MgCuP [P63mc] by GGA-PBEsol -> volume per atom 14.7 Å³ per atom
CsRbPdH2 [Cmcm] by r²SCAN -> volume per atom 25.5 Å³ per atom
Ba2MgAu [R3m] by PET-OMat-S (machine-learned potential) -> volume per atom 44.6 Å³ per atom
Zr2Te [C2/m] by r²SCAN -> volume per atom 25.2 Å³ per atom
TaAl [I41/amd] by r²SCAN -> volume per atom 16.7 Å³ per atom
Sr4Al2Ge2BiAs [Pm] by GGA-PBEsol -> volume per atom 30.4 Å³ per atom
ordered Mg0.5Cd0.5O [Pmmn] by SevenNet-0+D3(BJ) (machine-learned potential) -> volume per atom 11.4 Å³ per atom
ordered CsAg2Br0.5Cl2.5 [Amm2] by r²SCAN -> volume per atom 31.4 Å³ per atom